r²SCAN+rVV10 gives P42/mnm MgH2(101) on P-1 HfZrO4(101) [baddeleyite (-101)] a separation work of 1.35 J/m², a minimum atom–atom distance between film and substrate of 1.86 angstrom and an interfacial dipole energy of 0.53 eV.
r²SCAN+rVV10 predicts that a Nb4AlC3 (0001) (P6_3/mmc)/Ta (110) (Im-3m) junction has a separation work of 5.21 J/m², a minimum atom–atom distance between film and substrate of 2.88 angstrom and a contact potential difference of -0.38 eV.
r²SCAN+rVV10 gives a MoP (0001) (P-6m2)/Si3N4 (10-10) (P31c) junction (remark: this method failed a lab check: work of separation) a separation work of 3.40 J/m².
r²SCAN+rVV10 gives a Cs2TeBr6 (111) (Fm-3m)/Ge (111) (Fd-3m) junction a separation work of 0.78 J/m², a minimum atom–atom distance between film and substrate of 2.39 angstrom and an interfacial dipole energy of -0.16 eV.
r²SCAN+rVV10 gives a Sb2Te (0001) (P-3m1)/Ca2ZnN2 (001) (I4/mmm) junction (remark: this method failed a lab check: work of separation) a separation work of 0.55 J/m².
r²SCAN+rVV10 predicts that a CdP2 (100) (Pna2_1)/ZrO2 (100) (P4_2/nmc) junction has a separation work of 0.94 J/m², a minimum atom–atom distance between film and substrate of 2.20 angstrom and an interfacial dipole energy of 0.68 eV.
r²SCAN+rVV10 gives a MgAl2O4 (110) (Fd-3m)/SrZrO3 (001) (Pnma) junction a separation work of 2.85 J/m², a minimum atom–atom distance between film and substrate of 1.82 angstrom and an interfacial dipole energy of 0.58 eV.
r²SCAN+rVV10 predicts that a CaZrO3 (100) (Pnma)/La2Zr2O7 (110) (Fd-3m) junction has a separation work of 1.06 J/m², a minimum atom–atom distance between film and substrate of 2.15 angstrom and an interfacial dipole energy of 0.31 eV.
r²SCAN+rVV10 predicts that Fm-3m HoAs(100) on Cmce P(010) (remark: this method failed a lab check: work of separation) has a separation work of 0.55 J/m².
r²SCAN+rVV10 gives a ZrO2 (110) (Pca2_1)/Se (10-10) (P3_121) junction a separation work of 0.55 J/m², a minimum atom–atom distance between film and substrate of 2.29 angstrom and an interfacial dipole energy of -0.47 eV.
r²SCAN+rVV10 gives the Pd (111)–SrF2 (110) interface (remark: this method failed a lab check: a work of adhesion's change between two substrates) an ideal work of separation (W_sep) of 0.57 J/m², an effective work of adhesion min(W_sep, 2γ_metal) of 0.57 J/m² and a wetting angle of 134 deg.
r²SCAN+rVV10 predicts that the TiAl (101)–Zr-terminated SrZrO3 (101) interface (remark: this method failed a lab check: a work of adhesion's change between two substrates) has an ideal work of separation (W_sep) of 1.62 J/m², an effective work of adhesion min(W_sep, 2γ_metal) of 1.62 J/m² and a wetting angle of 102 deg.